Simulation summary

Task: estimate the r²SCAN with HSE06 band edges result for a Te antisite on the S site in YCuTeS (P21/c) (in the growth that favours it most).
Answer: formation energy with Fermi level in mid gap 0.57 eV

Q: What does r²SCAN with HSE06 band edges give for a Fe-on-Zn substitution in zinc selenide (ZnSe) (in the growth that favours it most)?
A: The formation energy with Fermi level in mid gap is 0.34 eV.

Task: estimate the r²SCAN with HSE06 band edges result for Mo on Nd's site in NdMoO4Br (P-1) (site 2i at 0.1 0.36 0.23, in the growth that favours it most) (remark: further charges may be stable).
Answer: formation energy with Fermi level in mid gap 2.51 eV

Q: What does r²SCAN with HSE06 band edges give for a P-on-Si substitution in FeSi-type ruthenium monosilicide (in the growth that favours it most) (remark: further charges may be stable)?
A: The formation energy with Fermi level in mid gap is 0.50 eV.